ScAg3As2O8 (space group C2/m), at 4 GPa; DFT-PBEsol; lowest optical phonon at the zone centre (negative if imaginary) -42.78 cm⁻¹
MnScAlS2Se2 (space group P1); hybrid DFT (HSE06); mean distance from Al to its 4 nearest neighbours 2.322 Å
NaLi2I3Br6 (space group C2/m); AM05; calculated band gap 0.8 eV
CaPdAl6 (space group P4/mmm); LAK; density of states within about 0.2 eV of the Fermi level 0.270 states/eV per atom